DFT results

ScNbCS in R3m, -0.8% strain applied along the [0001] axis by DFT (r2SCAN) → average transverse strain 0.187 %
ordered Ga0.5Al0.5N in P3m1, +1% strain applied along the [11-20] axis by DFT (PBEsol) → average transverse strain -0.249 %
Pt3IrAl4 in R3, +2% strain applied along the [0001] axis by DFT (PBEsol) → average transverse strain -0.673 %
ordered Sn0.375Ge0.625 in P3m1, +1% strain applied along the [1-100] axis by DFT (PBE) → average transverse strain -0.220 %